First-principles data

Calculations on a Ga atom (bonded to 4 O and 1 H; to 4 O without the defect; 1.82 Å from the defect) at an O vacancy holding two H (charge 0; as two H on metals; the missing O was bonded to 2 Ga and 1 Zn; nearest metals Ga at 1.8 Å, Zn at 1.9 Å, Ga at 2.2 Å, Zn at 3.2 Å and Ga at 3.2 Å) in amorphous Ga-Zn oxide (Ga:Zn = 1:1) with HSE06 on r2SCAN geometries (remark: such values missed their lab check; a learned potential made the glass) yield a quadrupole coupling C_Q of ⁷¹Ga of -13.2 MHz. With LAK on r2SCAN geometries, we obtain for a Ga atom (bonded to 4 O; 3.69 Å from the defect) at an O vacancy holding one H (charge +1; as H on metal; the missing O was bonded to 1 In, 1 Ga and 1 Zn; nearest metals Ga at 1.7 Å, Zn at 1.9 Å, In at 2.9 Å, Zn at 3.5 Å and Ga at 3.5 Å) in amorphous In-Ga-Zn oxide (In:Ga:Zn = 1:2:1) (remark: such values missed their lab check; a learned potential made the glass; includes a lasting rearrangement of the glass) a quadrupole coupling C_Q of ⁷¹Ga of 22.1 MHz. With r2SCAN, we obtain for a Ga atom (bonded to 4 O; 3.95 Å from the defect) at interstitial H (charge -1; as a hydroxyl; nearest metals Zn at 2.5 Å, In at 2.7 Å, Ga at 2.9 Å, In at 3.0 Å and In at 3.0 Å) in amorphous InGaZnO4 (cooled at 270 K/ps) (remark: such values missed their lab check; a learned potential made the glass; it may ionize in a larger cell; metals trap two of the electrons, and in HSE06 such forms are almost never as stable as charge +1) a quadrupole coupling C_Q of ⁷¹Ga of 16.5 MHz and a field-gradient asymmetry η of 0.36. With LAK on r2SCAN geometries, we obtain for a Ga atom (bonded to 4 O; 2.63 Å from the defect) at an O vacancy holding two H (charge +2; as one H on metal and a hydroxyl; the missing O was bonded to 4 Ga; nearest metals Ga at 1.8 Å, Ga at 2.1 Å, Ga at 2.2 Å, Ga at 2.4 Å and Ga at 3.3 Å) in amorphous Ga₂O₃ (remark: such values missed their lab check; a learned potential made the glass) a quadrupole coupling C_Q of ⁷¹Ga of 39.0 MHz.